DFT results

At the r2SCAN on HSE06 geometries level, Li substituting for Zn neighboring Si substituting for Ga (LiZn–SiGa) in monoclinic InGaZnO₄ [P2/m, No. 10] (Ga and Zn ordered in rows, charge +1, spin 1/2, about C1 symmetry, nucleus: Li with 4 O at 1.92 to 2.11 Å, part of the defect, 2.02 Å from the atom with the most spin) shows a ⁷Li Fermi contact coupling A_iso of -2.98 MHz, a lithium-7 axial hyperfine parameter (A∥ − a_iso)/2 of 2.16 MHz, a CQ(⁷Li) of 0.13 MHz and a Voronoi atomic spin population ρ of -0.006 electrons.